Simulation summary

Formula, Space group, System, Method, Result
tetragonal GeHfO8TiZr, No. 82, -, DFT (PBEsol), hole eff. mass (directional harmonic avg.) 2.069 mₑ; G_VRH 49.66 GPa; VRH-averaged elastic modulus E 138.6 GPa; C11 396.7 GPa; C12 183.7 GPa
trigonal C6HfSi5, No. 156, -, DFT (PBE), hole eff. mass (directional harmonic avg.) 0.794 mₑ
SrSnBr4, P4/nmm, at 2 GPa, optB88-vdW, hole eff. mass (directional harmonic avg.) 0.926 mₑ
tetragonal Al2LuO6Sc, No. 123, -, DFT (PBE), hole eff. mass (directional harmonic avg.) 0.697 mₑ